DFT results

formula & space group & system & theory & remark & result \\
\hline
wurtzite-structure GaN with 16.7% of its cation sites occupied by Lu & - & (0001) film at -2% biaxial strain, one quasi-random Ga40Lu8N48 cell, single domain & r²SCAN+rVV10 & not checked against measurements & elastic constant C11 325 GPa; elastic constant C12 157 GPa; elastic constant C13 124 GPa; elastic constant C33 337 GPa; elastic constant C44 72 GPa \\
Si* + NbF₅* → SiF* + NbF₄* on Si-terminated NbSi₂(10-12) & - & - & r²SCAN+rVV10//rev-vdW-DF2 & the same calculation in rev-vdW-DF2 missed its lab check & E_TS − E_IS, with the reactants adsorbed separately as the initial state 0.82 eV \\
Σ19 (532)[-111] symmetric tilt grain boundary in fcc Ir & - & - & PBEsol & not checked against measurements & separation energy 4.86 J m-2 \\
gaseous ZrMeF⁺ & - & doublet, cation of: fluoro(methyl)zirconium & ωB97X-D3(BJ) & - & d(Zr–C) 2.129 Å; d(Zr–F) 1.844 Å; C–Zr–F angle 107 deg \\
Ru self-diffusion along the (11-23)[1-100] STGB in hcp Ru & - & - & r2SCAN & this method missed its lab check & ruthenium vacancy migration barrier in the [1-100] direction 0.99 eV; ruthenium vacancy migration barrier in the [11-2-2] direction 1.12 eV; E_m of the Ru self-interstitial along [1-100] 0.72 eV; E_m of the Ru self-interstitial along [11-2-2] 0.72 eV \\
beta-Si3N4 & P63/m & Hg on Si's site, net spin 1 μB at charge -1 and 0 μB at charge -2 & HISS & such values missed their lab check & luminescence band width at 0 K for capture of an electron by the defect with charge -1 0.52 eV; spectral width of the emission at T = 0 K (h⁺ capture, initial q = -2) 0.48 eV \\
dissociation of adsorbed C₂H₅ into adsorbed CH₃ and CH₂ on the Si-terminated CoSi₂(111) surface & - & - & optB88-vdW//rev-vdW-DF2 & the same calculation in rev-vdW-DF2 missed its lab check & forward activation barrier from the adsorbed reactant 1.79 eV \\
SnIrZr & P-62m & r2SCAN structure & HSE06 & - & Sharvin conductance per unit area through the (0001) plane 0.359 ×10¹⁵ S/m²; Sharvin conductance per unit area through the (10-10) plane 0.0376 ×10¹⁵ S/m²; Sharvin conductance per unit area through the (11-20) plane 0.0380 ×10¹⁵ S/m²; Sharvin conductance per unit area through the (10-11) plane 0.310 ×10¹⁵ S/m² \\